Simulation summary

rhombohedral CdLaPd₂ [#166]
functional: LDA
near-Fermi-level density of states (DOS, window half-width ≈ 0.2 eV): 0.519 states/eV per atom
average v_F: 5.047 10⁵ m/s

tetragonal Sr₂AgPd₃Al₄ [#115]
functional: revTPSS
near-Fermi-level density of states (DOS, window half-width ≈ 0.2 eV): 0.572 states/eV per atom

tetragonal CaAgBi₂ [#129]
functional: HSE12
near-Fermi-level density of states (DOS, window half-width ≈ 0.2 eV): 0.417 states/eV per atom

1T-TiSe₂
functional: r2SCAN+rVV10
near-Fermi-level density of states (DOS, window half-width ≈ 0.2 eV): 0.232 states/eV per atom
average v_F: 3.287 10⁵ m/s

tetragonal Sc₅SnSe₄ [#87]
functional: PBEsol
near-Fermi-level density of states (DOS, window half-width ≈ 0.2 eV): 0.490 states/eV per atom

hexagonal CrAl₅ [#189]
functional: PBEsol
near-Fermi-level density of states (DOS, window half-width ≈ 0.2 eV): 0.770 states/eV per atom
degree of spin polarisation around E_F: -82.56 %
maximum site-projected spin moment: 1.185 Bohr magnetons

tetragonal TiMn₂Cd [#123]
functional: PBEsol
remark: doubtful
near-Fermi-level density of states (DOS, window half-width ≈ 0.2 eV): 0.790 states/eV per atom
average v_F: 2.217 10⁵ m/s
degree of spin polarisation around E_F: -82.03 %
maximum site-projected spin moment: 2.467 Bohr magnetons

trigonal CoNiAl [#156]
functional: LDA
near-Fermi-level density of states (DOS, window half-width ≈ 0.2 eV): 1.032 states/eV per atom
degree of spin polarisation around E_F: -48.28 %
maximum site-projected spin moment: 1.666 Bohr magnetons

orthorhombic In₄Co [#72]
functional: r2SCAN
near-Fermi-level density of states (DOS, window half-width ≈ 0.2 eV): 0.423 states/eV per atom

Mo8Cr [I4/mmm], +2% biaxial strain in the (001) plane, other dimensions held
functional: HSE06
near-Fermi-level density of states (DOS, window half-width ≈ 0.2 eV): 0.457 states/eV per atom

rhombohedral Sc₄AgNi₂Zn [#166]
functional: r2SCAN
near-Fermi-level density of states (DOS, window half-width ≈ 0.2 eV): 0.692 states/eV per atom

1T-PdSe₂ [#164], started as C2/m
functional: r2SCAN-L
near-Fermi-level density of states (DOS, window half-width ≈ 0.2 eV): 0.404 states/eV per atom
average v_F: 5.155 10⁵ m/s

ZrPdSi [P-62m]
functional: r2SCAN
near-Fermi-level density of states (DOS, window half-width ≈ 0.2 eV): 0.391 states/eV per atom
modulus of rigidity (Hill average): 79.90 GPa
Hill-averaged Young's modulus: 207.0 GPa
energy per atom referenced to the Pnma structure: 49.68 meV/atom
Hill-averaged Poisson ratio: 0.295
aggregate compressional wave velocity V_P: 6.027 km s⁻¹

La2Sc4P2S [Cm]
functional: HSE12s
near-Fermi-level density of states (DOS, window half-width ≈ 0.2 eV): 0.688 states/eV per atom

orthorhombic Ag₂Al [#63]
functional: LDA
near-Fermi-level density of states (DOS, window half-width ≈ 0.2 eV): 0.272 states/eV per atom

orthorhombic ScPtPdCu [#47]
functional: WC
near-Fermi-level density of states (DOS, window half-width ≈ 0.2 eV): 0.193 states/eV per atom
average v_F: 4.262 10⁵ m/s

tetragonal MnPd₂PtNi₄ [#123]
functional: PBEsol
near-Fermi-level density of states (DOS, window half-width ≈ 0.2 eV): 1.467 states/eV per atom
degree of spin polarisation around E_F: -39.56 %
modulus of rigidity (Hill average): 87.77 GPa
Hill-averaged Young's modulus: 229.9 GPa
C11: 282.0 GPa
C12: 166.8 GPa

tetragonal Ba₂Mo₂NO₅ [#123]
functional: PBEsol
near-Fermi-level density of states (DOS, window half-width ≈ 0.2 eV): 0.247 states/eV per atom

tetragonal Nb₄Sn₃ [#139]
functional: PBEsol
near-Fermi-level density of states (DOS, window half-width ≈ 0.2 eV): 0.642 states/eV per atom

A15 Mo₃Sn
functional: SOGGA
near-Fermi-level density of states (DOS, window half-width ≈ 0.2 eV): 0.540 states/eV per atom
modulus of rigidity (Hill average): 117.3 GPa
Hill-averaged Young's modulus: 302.9 GPa
C11: 442.9 GPa
C12: 140.4 GPa
C44: 98.94 GPa

rhombohedral GaB₄As₃P₂ [#160]
functional: r2SCAN
near-Fermi-level density of states (DOS, window half-width ≈ 0.2 eV): 0.093 states/eV per atom

orthorhombic RuNi₃Ge₂Si₂ [#38], +2% uniaxial strain along [010], other dimensions held
functional: SG4
near-Fermi-level density of states (DOS, window half-width ≈ 0.2 eV): 0.207 states/eV per atom

Ca3Al2In4 [C2/m]
functional: AM05
near-Fermi-level density of states (DOS, window half-width ≈ 0.2 eV): 0.447 states/eV per atom

trigonal KCrOsO₆ [#149]
functional: LDA
near-Fermi-level density of states (DOS, window half-width ≈ 0.2 eV): 0.571 states/eV per atom
degree of spin polarisation around E_F: 11.38 %
maximum site-projected spin moment: 1.613 Bohr magnetons